Computed values

| Compound | Functional | Remark | Conduction offset (film less substrate) [eV] |
|---|---|---|---|
| orthorhombic BiF$_3$(100)/rhombohedral KPrO$_2$(0001) stack | r2SCAN+rVV10 with HSE06 band edges | 4f levels left out; this method missed its lab check | -2.35 |